Calculated properties

crystal; symmetry; system; functional; remark; result
cobalt disilicide; Fm-3m, cubic; substitutional Cu impurity at the Co site; LAK + defect scattering theory; not checked against measurements; residual resistivity in the dilute limit 1.87 μΩ cm per at.%
NiSi; Pnma; Ti on Ni's site; RPBE + defect scattering theory; not checked against measurements; residual resistivity in the dilute limit (averaged over directions) 43.0 μΩ cm per at.%
nickel monoaluminide; Pm-3m, cubic; interstitial N atom; LAK + defect scattering theory; not checked against measurements; residual resistivity in the dilute limit 12.9 μΩ cm per at.%
zirconium disilicide; Cmcm, orthorhombic; substitutional Ni impurity at the Si site, the 4c Si site whose nearest neighbor is Si at 2.39 Å; LAK + defect scattering theory; "not checked against measurements; may not be converged with the cell's size"; residual resistivity in the dilute limit (averaged over directions) 33.2 μΩ cm per at.%